Calculated properties

| crystal | space group | case | method | remark | no. of unpaired electrons for defect charge +1 | no. of unpaired electrons for defect charge 0 |
|---|---|---|---|---|---|---|
| Ba4Ta2O9 (barium tantalum oxide) | P63/m | lanthanum replacing barium, Wyckoff site 2b, x = 0, y = 0, z = 0 | r2SCAN with HSE06 band edges | further charges may be stable | 0.00 | 1 |